Computed values

the aqueous cleavage of the Si-O bond of Si(NH2)(OH)2-OSiH3 (a cluster model of silicon oxynitride) by HF with H3O⁺ (3 further explicit waters, etchant at 1 mol/L, its parts already together, associative path) was studied in r2SCAN-D4/SMD//B3LYP-D4 (remark: this method missed its lab check; probably overstates the barrier, as another protonated group would leave first), where its ΔG‡(25 °C, largest rise from reactants or any earlier minimum) equals 50.7 kJ mol⁻¹ and its per-bond log10 TST rate (rate in s⁻¹) for 1 M preassociated etchant at T = 25 °C equals 3.9.

Within HSE06 on r2SCAN+rVV10 geometries, antipolar orthorhombic HfO$_{2}$ (space group Pbca) with substitutional aluminum at 6.25% of cation sites, charge-compensating vacancies at 1.56% of O sites and uncompensated vacancies at another 1.56% of O sites (fully relaxed, single Hf$_{30}$Al$_{2}$O$_{62}$ SQS) (remark: not checked against measurements) is found to have an offset of the highest occupied level from that of the polar Pca2_1 phase, aligned at the anions of 0.17 eV and an anion-aligned conduction band edge, with the polar Pca21 phase's conduction band edge as zero of 0.14 eV.

Within HSE06, O-deficient site (V_O) with added H close to the a-Al$_{2}$O$_{3}$/a-InGa$_{3}$Zn$_{2}$O$_{8}$ interface (in the amorphous Al$_{2}$O$_{3}$, 2.0 Å away from interface 1) (remark: one site in one model; one charge is only metastable; the passivant doesn't stay bonded at the defect; includes a wider rearrangement of the stack; an unsure charge correction; this method missed its lab check) is found to have an ε(+3/+1) − E$_{VBM}$, a-InGa$_{3}$Zn$_{2}$O$_{8}$ of 3.45 eV.

Within ωB97M-V//r2SCAN+rVV10, HCN on the (101) face of low-cristobalite SiO$_{2}$ bearing 4.9 single silanol groups per nm² (undissociated, 0.61 molecules/nm²) (remark: the same calculation in r2SCAN+rVV10 missed its lab check) is found to have a binding energy to the surface (negative if bound) of -0.58 eV.

Within rev-vdW-DF2, subsurface interstitial F under the Ni/Si-terminated NiSi(111) surface (axes b < a < c, the most weakly bound atom of an adsorbed layer of 5.2 F atoms/nm² (4 per cell), with the others left on the surface, most stable site up to 2.15 Å deep) (remark: metastable, as a structure with another adatom moved lies lower) is found to have a vibrational wavenumber of F in the frozen host (lowest of its three modes) of 206 cm⁻¹, an intermediate frequency among the three frozen-host vibrational modes of the fluorine atom of 297 cm⁻¹ and a highest of the three vibrational frequencies of F (host atoms fixed) of 452 cm⁻¹.

antiparallel bilayer HfSe$_{2}$ with AbC AcB stacking (+2% equibiaxial strain, bottom-up stacking notation, uppercase anions) was studied in rev-vdW-DF2 (remark: not checked against measurements; sensitive to the choice of valence shells), where its interlayer spacing d (between the facing atomic planes) equals 3.119 Å.

Silicon at an interstitial site in tantalum mononitride (TaN) [P-6m2] was studied in PBEsol on r2SCAN geometries (remark: not checked against measurements; it pushes an atom of N off its site), where its heat of solution of Si from bulk silicon equals 8.68 eV.

Within harmonic transition-state theory on RPBE//rev-vdW-DF2, AlF$_{3}$* → AlF$_{2}$* + F* on W(110) is found to have a base-10 logarithm of the forward reaction rate constant in s⁻¹ at 200 °C of 6.1, a base-10 logarithm of the forward reaction rate constant in s⁻¹ at 300 °C of 7.2, a base-10 logarithm of the forward reaction rate constant in s⁻¹ at 400 °C of 8.0, a log10 of the reverse rate coefficient in s⁻¹ per surface site at 300 °C, for unit coverages of the reacting species of 10.7 and a log10 of the reaction probability per gas-surface collision at 300 °C of 0.0.

the surface reaction between RhF$_{6}$* and BH$_{2}$* giving RhF$_{5}$* and BH$_{2}$F* on rhodium (111) was studied in optB88-vdW//rev-vdW-DF2 (remark: this method puts whole depositions too far uphill), where its surface reaction energy ΔE, each adsorbate in its own cell equals -0.69 eV.

The reaction HCOOH → O2CH* + H* (by O-H scission) on a-Al$_{2}$O$_{3}$ with an OH site density of 7.2 sites/nm² (supercell area of 1.11 nm²) was studied in optB88-vdW//r2SCAN+rVV10 (remark: r2SCAN+rVV10 missed its lab check on barriers; includes a surface proton's move; one patch of a glass that a learned potential made; the slab has a lower form), where its activation barrier relative to the adsorbed state equals 0.21 eV.

Cu_i in amorphous Zn$_{2}$SiO$_{4}$ (net charge -1, Fermi energy at midgap, cell average over ground-state sites) was studied in r2SCAN+rVV10 on r2SCAN geometries (remark: not checked against measurements; a learned potential made the glass), where its formation energy with μ_Cu = E(bulk Cu) equals 2.51 eV and its formation energy with μ_Cu set to the energy of an isolated Cu atom equals -1.62 eV.

gaseous InMe(SMe) (name: (methanethiolato)(methyl)indium) was studied in CCSD(T)//ωB97X-D3(BJ) (remark: not checked against measurements), where its vertical ionisation energy (VIE) equals 7.19 eV, its adiabatic ionization energy equals 6.35 eV, its vertical electron affinity equals 1.43 eV, its EA_adiab equals 1.92 eV and its anion VDE equals 2.16 eV.